Calculated properties

Crystal & Symmetry & Method & Electron density-of-states effective mass (HSE06) [m_0] \\
\hline
PbAs2O6 & P63/mcm & HSE06 with spin-orbit coupling where it matters, at 300 K & 0.37 \\